r2SCAN predicts that a neutral C vacancy defect (next to 3 Hf and 3 Nb) in trigonal Hf2NbC3 [P-3m1] (24-atom cell) has an average outward breathing displacement of the defect's nearest neighbours of 0.077 Å and a maximum atomic displacement in the host lattice of 0.097 Å.